Computed values

Calculations on oxygen vacancy (V_O) close to the interface between amorphous SiO2 and amorphous InGaZnO4 (model 2) (within a-SiO2, 4.4 Å beyond interface 2, first shell of 2 Si) with TASK (remark: one site in one model; one charge is only metastable; the same calculation in HSE06 missed its lab check) yield a (+1/0) charge transition level above the VBM of amorphous InGaZnO4 of -0.20 eV.

Calculations on V_O with added N near the a-Al2O3/a-InGaZnO4 interface (within non-crystalline InGaZnO4, 6.4 Å from interface no. 1) with HISS (remark: one site in one model; a metastable level in HSE06; the glass itself may hold the carrier; includes a wider rearrangement of the stack; its depth differs with its charge; the same calculation in HSE06 missed its lab check) yield a (+2/+1) charge transition level above the VBM of amorphous InGaZnO4 of 3.29 eV and a (+1/0) charge transition level above the VBM of amorphous InGaZnO4 of 3.41 eV.

With HISS, we obtain for V_O with added H near the a-HfO2/a-InGaZnO4 interface (within non-crystalline InGaZnO4, 1.0 Å from interface no. 1) (remark: one site in one model; one charge is only metastable; the passivant doesn't stay bonded at the defect; includes a wider rearrangement of the stack; the same calculation in HSE06 missed its lab check) a (+3/+2) charge transition level above the VBM of amorphous InGaZnO4 of 5.15 eV.